Calculated properties

monoclinic PdCeKSe3 (P2_1/m, no. 11); HSE06; theoretical E_gap 0.0 eV
cubic ZnCuPtNb (F-43m, no. 216); r2SCAN (remark: metallic, and in good metals electrons carry most of the heat); Pugh's ductility index (B/G) 6.40; longitudinal sound velocity 4.47 km/s; transverse elastic wave velocity vt 1.61 km/s; vm 1.83 km/s; characteristic Debye temperature Θ 222 K; minimal lattice thermal conductivity (k_min) 0.71 W/m-K
monoclinic ZnCuRh6 (C2/m, no. 12); r2SCAN (remark: metallic, and in good metals electrons carry most of the heat); Pugh's ductility index (B/G) 2.29; longitudinal sound velocity 5.77 km/s; transverse elastic wave velocity vt 3.03 km/s; vm 3.39 km/s; characteristic Debye temperature Θ 425 K; minimal lattice thermal conductivity (k_min) 1.2 W/m-K
trigonal OsCrKO6 (P312, no. 149); r2SCAN; valence-band separation Ev1 − Ev2 within the VBM spin channel 0.27 eV
tetragonal Zn2Zr3 (P4_2/mnm, no. 136); r2SCAN; average volume per atom 20 Å³/atom
monoclinic OsSrO5 (Cc, no. 9); r2SCAN shifted to the HSE06 gap; refractive index nc at 589 nm 2.32; refractive index at 589 nm for light polarized along b 2.57; RI (589 nm, ⊥ bc plane) 2.64
tetragonal URbCsO4 (I4mm, no. 107); r2SCAN shifted to the HSE06 gap + SOC; ordinary-ray index of refraction at a wavelength of 589 nm 1.90; refractive index nc at 589 nm 1.91
Ba3Mg7In2 (P2/m); r2SCAN (remark: metallic, and in good metals electrons carry most of the heat); Pugh's ductility index (B/G) 1.67; longitudinal sound velocity 3.68 km/s; transverse elastic wave velocity vt 2.13 km/s; vm 2.36 km/s; characteristic Debye temperature Θ 219 K; minimal lattice thermal conductivity (k_min) 0.43 W/m-K
cubic GaZnIrRu (F-43m, no. 216); r2SCAN; unscreened plasma energy of the conduction electrons 6.96 eV; first (lowest) plasmon energy 19.81 eV; LSPR quality factor −ε′/ε″ (λ = 633 nm) 0.20; total solar absorptance of an opaque surface 35 %; visible light transmittance of a 10 nm film 44 %; avg. Im ε_inter for λ from 800 to 2500 nm 13
SrCu4Zn9 (I4/mcm); r2SCAN; average Bader charge of Sr 1.42 e; average Bader charge of Cu -0.31 e; average Bader charge of Zn -0.02 e
rhombohedral PuLi8O6 (R-3, no. 148); r2SCAN; magnetization M 0.3 μB per atom
trigonal PtNiSr6 (P-31c, no. 163); r2SCAN; magnetization 0.004 T; spin polarization at EF 13 %